Simulation summary

According to ωB97M-V/SMD//B3LYP-D4 with no outer waters, the aqueous conversion of [CeF4(H2O)3]⁻ (distorted capped trigonal prismatic, doublet) to [CeF4(H2O)]⁻ (trigonal bipyramidal, doublet) (equation balanced using liquid H2O) (remark: not checked against measurements) has a standard Gibbs energy change at 25 °C of -16.4 kJ/mol.
According to PBEsol ΔSCF on r2SCAN+rVV10 geometries, an O atom (in C2H3O2; bonded to C, and to Sn of the surface) of the adsorbed product of the step OH* + AcOH → OAc* + H2O on hydroxylated SnO2(110) surface of rutile carrying 4.7 terminal plus 4.7 bridging OH per nm² (adsorbed at a surface density of 0.78 × 10¹⁴ per cm²) (remark: not checked against measurements; the product may have lower forms) has a core-level O 1s binding-energy shift (relative to O bonded to C in gaseous AcOH) of -1.15 eV.
According to HSE06 ΔSCF on r2SCAN geometries, a metal with a share of the trapped electrons at an O vacancy holding one H (charge -1; with two electrons trapped on metals) in amorphous form of InGaZnO4 (remark: not checked against measurements; a learned potential made the glass; without the cell's charged background, about 0.2 eV higher per unit of positive charge; most sites may ionize in a larger cell; some sites aren't minima in HSE06; some sites include a lasting rearrangement of the glass; most sites are probably less stable than at charge +1) has a core-level In 3d binding-energy shift (relative to its element's mean in the defect-free film, mean over 50 sites where that is In) of -0.53 eV, a core-level In 3d binding-energy shift (relative to its element's mean in the defect-free film, lowest of 50 sites where that is In) of -1.30 eV, a core-level In 3d binding-energy shift (relative to its element's mean in the defect-free film, highest of 50 sites where that is In) of 0.42 eV, a core-level In 3d binding-energy shift (relative to its element's mean in the defect-free film, mean over the 14 sites where it's bonded to 3 O) of -0.41 eV, a core-level In 3d binding-energy shift (relative to its element's mean in the defect-free film, mean over the 22 sites where it's bonded to 4 O) of -0.62 eV and a core-level In 3d binding-energy shift (relative to its element's mean in the defect-free film, mean over the 4 sites where it's bonded to 4 O and 1 H) of -0.60 eV.
According to G0W0@ωB97X-D3(BJ)//ωB97X-D3(BJ), gaseous InMe(OtBu) (name: (tert-butoxo)(methyl)indium) (remark: not checked against measurements) has a binding energy of occupied level 19 (counted from the highest, with levels of like energy grouped) of 24.6 eV and a binding energy of occupied level 20 (counted from the highest, with levels of like energy grouped) of 29.3 eV.
According to r2SCAN + T-matrix and Boltzmann transport, Pd(Si) in 4H-SiC [P6_3mc, #186] (polytype 4H, site Si_h, q = +2, N_def = 1E20 cm^-3, T = 300 K, BTE-RTA, carrier scattering excluded) (remark: this method missed its lab check on dopants that give free carriers; the defect's scattering is probably a little low) has a phonon frequency (below which 50% of the heat is carried) of 2.6 THz and a phonon mean free path (below which 50% of the heat is carried) of 1100 nm.
At the DFT-r2SCAN level, an O atom (neighbours Ga at 1.80 Å (which has 3 O), Ga at 1.83 Å (4 O), Ga at 2.17 Å (5 O); 2.6 Å from the defect) at an O vacancy holding two H (charge 0; as two H on metals; the missing O was bonded to 3 Ga; nearest metals Ga at 1.8 Å, Ga at 1.9 Å, Ga at 2.0 Å, Ga at 2.8 Å and Ga at 3.2 Å) in amorphous form of Ga2O3 (remark: not checked against measurements; a learned potential made the glass; with the core hole its sign may differ) shows an initial-state O 1s binding-energy shift (relative to its element's mean in the defect-free film) of -0.17 eV and an initial-state O 1s binding-energy shift (relative to the same atom without the defect) of 0.35 eV.
According to ωB97M-V//ωB97X-D3(BJ), the gas-phase ligand exchange HfF4 + BBr3 → HfBrF3 + BBr2F (remark: not checked against measurements; part of the path wasn't followed, so the barrier may be higher) has a transition-state enthalpy at 298 K (relative to the separated reactants, singlet path) of -12.9 kJ/mol.
At the RPBE//rev-vdW-DF2 level, CH2CHCHC(ads) on the mixed Si–Ti termination of C54-TiSi2(131) (unit cell edges a < b < c) (remark: the same calculation in rev-vdW-DF2 missed its lab check) shows a formation energy (against CH4(g) and H2(g)) of 4.69 eV.
According to DD-PBE0 on HSE06 geometries, the (Sc(Zr)–Y(Zr)) defect complex in baddeleyite (ZrO2) (charge -1, spin 1/2, about C1 symmetry, nucleus: Zr with 7 O at 2.06 to 2.19 Å, 2.18 Å from the atom with the most spin) (remark: this charge is never the stable one) has a quadrupole coupling eQVzz/h of ⁹¹Zr of -25.9 MHz and a net spin on the atom (in its Voronoi cell) of -0.014 electrons.
At the PBE0-D3(BJ) on r2SCAN+rVV10 geometries level, one Kr atom in hydrogenated amorphous silicon, with 10% H (modelled as H12Si108) (at one cell's bottleneck, in a ring of 8 Si atoms, centred 1.65 Å from the nearest atom of the undisturbed glass, closest contact Kr to H 2.54 Å) (remark: not checked against measurements; a learned potential made the glass; bonds of the glass change; a lower path may be missing) shows a barrier to permeation (highest point of the easiest path through the glass, relative to the free gas) of 5.64 eV and a barrier to diffusion (highest point of the easiest path through the glass, relative to the lowest site) of 5.56 eV.
At the DFT-HSE06 level, the (Mg(Hf)–Li(i)) defect complex in monoclinic HfO2 [P2_1/c, #14] (charge 0, spin 1/2, about C1 symmetry, nucleus: O with 1 Li at 1.97 Å and 3 Hf at 2.08 to 2.25 Å, 2.63 Å from the atom with the most spin) (remark: this charge is never the stable one; the sign means little, as η is near 1) shows a quadrupole coupling eQVzz/h of ¹⁷O of 1.88 MHz and a field-gradient asymmetry η of 0.93.
At the PBE0-D3(BJ)/SMD//B3LYP-D4 level, the aqueous reaction Si(CH3)3(OSi(OH)3) + H3PO4 → Si(OH)(CH3)3 + Si(OH)3(OP(O)(OH)2) (1 M in pure H2O, no dissociation, no explicit solvent waters) (remark: checked against only a few measurements) shows a Gibbs energy of reaction at 25 °C of 13.3 kJ/mol.
According to LAK on r2SCAN geometries, a Zn atom (bonded to 4 O and 1 H; to 4 O without the defect; 2.24 Å from the defect) at interstitial H (charge -1; as H on metal; nearest metals Zn at 1.7 Å, In at 1.9 Å, Zn at 2.2 Å, In at 2.5 Å and Zn at 2.9 Å) in In-Zn-O in the amorphous phase (In:Zn at. ratio 1:3) (remark: such values missed their lab check; a learned potential made the glass; usually not the lowest form at this charge) has a quadrupole coupling C_Q of ⁶⁷Zn of -13.5 MHz.
At the r2SCAN+rVV10 level, a freestanding 6-cation-layer (100) slab cleaved from bulk C2/m β-Ga2O3 (indexed on a 12.2 × 3.0 × 5.8 Å cell, 2×1 cell, bare, doped with 1 Mg for Ga and 1 interstitial H per 35 Å² cell, dopants in the second cation layer) (remark: not checked against measurements; the k-mesh can miss a band edge) shows an ionisation energy (face near the dopants) of 7.20 eV, an ionisation energy (far face) of 7.09 eV, an electron affinity (face near the dopants) of 4.50 eV, an electron affinity (far face) of 4.40 eV and a theoretical band gap (counting any surface states) of 2.70 eV.
According to RPBE, the Σ43 (335)[1-10] symmetric tilt grain boundary in fcc Cu (boundary-normal tension at 0 K under lateral constraint, 44-site bicrystal cell (narrowest 2.5 Å across), GB-to-GB distance 12 Å) (remark: not checked against measurements; the cell's two boundaries interact) has a change in the ideal tensile strength from the perfect crystal's (that being pulled the same way in its smallest cell) of -23.8 %.
At the DFT-r2SCAN level, an O atom (bonded to 1 In and 2 Ga; 3.44 Å from the defect) at interstitial H (charge -1; as H on metal; nearest metals Ga at 1.7 Å, In at 1.9 Å, In at 2.4 Å, Ga at 2.9 Å and Ga at 3.4 Å) in In-Ga-O in the amorphous phase (In:Ga at. ratio 1:2) (remark: not checked against measurements; a learned potential made the glass; usually not the lowest form at this charge; without the cell's charged background, about 0.2 eV higher per unit of positive charge; with the core hole its sign may differ) shows an initial-state O 1s binding-energy shift (relative to its element's mean in the defect-free film) of -0.45 eV and an initial-state O 1s binding-energy shift (relative to the same atom without the defect) of -0.24 eV.
According to DFT-r2SCAN, S diffusion along the Σ11 (113)[1-10] symmetric tilt grain boundary in fcc Au (remark: this method missed its lab check) has a segregation energy from its most stable site in bulk Au (negative if bound) of -0.30 eV.
According to ωB97M-V/C-PCM//B3LYP-D4, the breaking of the Ti-O bond in a cluster model of TiO2, Ti(OH)3-OTi(OH)3, on reaction with H3PO4 in the aqueous phase (2 additional explicit waters, etchant concentration 1 mol/L, via initial coordination of the entering group to the metal) (remark: this method missed its lab check; B3LYP-D4 and ωB97M-V disagree, so the saddle may be misplaced; the metal has fewer neighbors than in many solids, so may react far more easily than its film; the metal may hold too few waters; ωB97M-V's barriers on metals are below measured ones; forms with a further bridge, which can be much lower, were left out) has a Gibbs energy barrier at 25 °C (largest rise from the reactants or any minimum reached first, even off the path) of 51.0 kJ/mol and a log10 of the Eyring rate per bond in s⁻¹ (25 °C, 1 mol/L of etchant) of 3.9.
At the harmonic transition-state theory on r2SCAN+rVV10//rev-vdW-DF2 level, the reaction Ru(chd)(CO)* → Ru(CO)* + chd* on Ru(10-11) (chd: 1,3-cyclohexadiene) (remark: the same calculation in rev-vdW-DF2 missed its lab check on barriers; an adsorbate's ring lies on the surface, and has nearly left its metal; close to its periodic image, so may depend on the cell's size; the barrier may be too low, as DFT didn't follow the whole path; DFT didn't follow the whole path) shows a log10 of the forward rate constant in s⁻¹ (200 °C) of -2.0, a log10 of the forward rate constant in s⁻¹ (300 °C) of 0.6 and a log10 of the forward rate constant in s⁻¹ (400 °C) of 2.5.
According to DFT-r2SCAN, diamond (Fd-3m) with As_C defects at a concentration of 2.8×10²¹ cm⁻³ (site fraction 1.56%) (periodic charge-neutral doping, pristine r2SCAN lattice constants, SOC not included) (remark: not checked against measurements) has a Fermi level above the conduction band edge (undoped host with as many electrons in jellium) of 0.421 eV.
At the DFT-PBEsol level, Cl substituting for Si at the coincidence interface of tetragonal MoSi2(110) with bcc Ta(110) (A = 1.06 nm² per solute, coincidence lattice of 3:7 surface meshes, azimuthal rotation 24.7°, Ta strained by 1.4% and -3.1%) (remark: not checked against measurements; an idealized interface, with no sites tried inside the Ta) shows a segregation energy from a substitutional site in bulk MoSi2 (negative if bound) (most stable site) of -1.22 eV.
At the DFT-PBEsol level, a supported Sb_2 cluster on a single layer of MoTe2 (lowest-energy structure found, unreacted with the surface) (remark: the same calculation in r2SCAN+rVV10 missed its lab check) shows a binding energy per atom against isolated adatoms (positive if bound) of 1.28 eV, an energy to detach one atom as an isolated adatom of 2.56 eV and a binding energy per atom against free atoms (positive if bound) of 1.89 eV.
At the level of a mean-field microkinetic model on optB88-vdW//rev-vdW-DF2 (worse than guessing on published processes), thermal ALD of rhodium films on the (211) face of rhodium by successive exposures to [Rh(η5-C5H4Et)(η4-1,3-cyclohexadiene)], O3 and H2 (doses: 10 Pa for 2 s then 100 Pa for 10 s then 100 Pa for 10 s, with 5 s purges, chd: 1,3-cyclohexadiene) (remark: this model missed its lab check; every site acts as a step edge in the model; the precursor already loosens a ligand as it lands; the model has no sink for the precursor's carbon, so any that stays limits growth; saturation is unsure, as dense layers rebuild the surface; no growth of Rh; that may be false, as this functional puts deposition too far uphill) shows a net Rh growth per cycle (100 °C) of 0.018 atoms/nm².
According to DFT-r2SCAN, V_Si near the Al2O3/4H-SiC(0001) interface (3-C, 1-O bonded site 0.8 Å into 4H-SiC from interface 1, Si face (0001) against Al2O3) (remark: one site in one model; the defect moves or rebonds away from this site; a broken-symmetry spin state; the same calculation in HSE06 missed its lab check) has an effective correlation energy U (charge +1) of 0.18 eV.
At the harmonic transition-state theory on r2SCAN+rVV10//rev-vdW-DF2 level, the reaction Sc(Me-amd)Cp2* → ScCp2* + Me-amd* on Sc/Si-terminated ScSi(010) (axes c < a < b) (Me-amd: N,N'-dimethylacetamidinate) (remark: the same calculation in rev-vdW-DF2 missed its lab check on barriers; an adsorbate's ring lies on the surface, and has nearly left its metal) shows a log10 of the forward rate constant in s⁻¹ (200 °C) of 4.9, a log10 of the forward rate constant in s⁻¹ (300 °C) of 6.5 and a log10 of the forward rate constant in s⁻¹ (400 °C) of 7.6.
According to LC-ωPBE-D3(BJ)/SMD//B3LYP-D4, the aqueous oxidation of the Si-Si bond of SiH-Si under the dimer of a nine-atom cage cut from Si(100) and capped with H (a cluster model of silicon) by peracetic acid (with 3 extra water molecules treated explicitly, 1 mol L⁻¹ etchant, oxidation via a multistep mechanism) (remark: this method missed its lab check; no saddle was found, so a constrained structure stands in for it) has a Gibbs energy of the first transition state relative to the separated reactants (Si-O forms, 25 °C) of 94.1 kJ/mol.
According to r2SCAN+rVV10, rocksalt-structured AlN with 12.5% of its cation sites taken by Sr and 12.5% by Hf (zero pressure, one Al36Sr6Hf6N48 SQS) has a mean Bader charge of Al of 2.50 e, a mean Bader charge of Hf of 2.39 e, a mean Bader charge of Sr of 1.39 e and a mean Bader charge of N of -2.35 e.
At the transition-state theory on r2SCAN+rVV10 level, the reaction O-SiHCl(OH)* + H2O → O-SiH(OH)2* + HCl (co-reactant's ligand exchange; following O-H* + SiHCl3 → O-SiHCl2* + HCl and then O-SiHCl2* + H2O → O-SiHCl(OH)* + HCl; the grafted Si is bonded to one O of the surface) on α-cristobalite SiO2(101) with a single-silanol density of 4.9 nm⁻² (slab area 1.63 nm² per cell) (remark: this method missed its lab check on barriers; a higher saddle may lie on the way) shows a log10 of the rate constant of crossing the barrier in s⁻¹ (from the adsorbed state, 300 °C) of 2.6 and a log10 of the rate constant of crossing the barrier in s⁻¹ (from the adsorbed state, 400 °C) of 4.0.
At the DD-PBE0 on HSE06 geometries level, the (Mg(B)–Si(B)) defect complex in zinc-blende BN (charge +1, spin 1/2, about Cs symmetry, nucleus: B with 4 N at 1.53 to 1.56 Å, 1.53 Å from the atom with the most spin, mean of 2 alike) shows an isotropic ¹¹B hyperfine coupling a of -18.4 MHz, an axial ¹¹B hyperfine coupling b (A∥ = a + 2b) of 1.64 MHz, a quadrupole coupling eQVzz/h of ¹¹B of 0.43 MHz and a net spin on the atom (in its Voronoi cell) of -0.005 electrons.
According to DLPNO-CCSD(T)/CBS//B3LYP-D4 plus ωB97M-V/SMD solvation, the aqueous cleavage of the W-O bond of WO2(OH)-OWO2OH (a cluster model of WO3) by HF (3 further explicit waters, etchant at 1 mol/L, a path on which the metal first binds the new group) (remark: this method missed its lab check; the metal has fewer neighbors than in many solids, so may react far more easily than its film; the metal may hold too few waters; ωB97M-V's barriers on metals are below measured ones; forms with a further bridge, which can be much lower, were left out) has a log10 of the Eyring rate per bond in s⁻¹ (25 °C, 1 mol/L of etchant) of 1.7.
According to HSE06 on r2SCAN geometries, a Ga atom (bonded to 4 O; 2.86 Å from the defect) at an O vacancy holding two H (charge 0; as two H on metals; the missing O was bonded to 2 Ga and 1 Zn; nearest metals Ga at 1.7 Å, Ga at 2.9 Å, Ga at 3.1 Å, Zn at 3.6 Å and Ga at 3.7 Å) in Ga-Zn-O in the amorphous phase (Ga:Zn at. ratio 1:1) (remark: such values missed their lab check; a learned potential made the glass; includes a lasting rearrangement of the glass) has a quadrupole coupling C_Q of ⁷¹Ga of 20.1 MHz.
At the DFT-HSE06 level, the (Ta(Hf)–V(Zr)) defect complex in ordered Hf0.5Zr0.5O2 [Pc, #7] (alloy with ordered site occupancies, energetically preferred defect structure taken separately for each charge) (remark: not checked against measurements) shows a lowest principal value of the elastic dipole (positive if it expands the crystal) (charge -3, Fermi level at the valence band top) of 0.9 eV, a middle principal value of the elastic dipole (positive if it expands the crystal) (charge -3, Fermi level at the valence band top) of 12.0 eV and a highest principal value of the elastic dipole (positive if it expands the crystal) (charge -3, Fermi level at the valence band top) of 13.7 eV.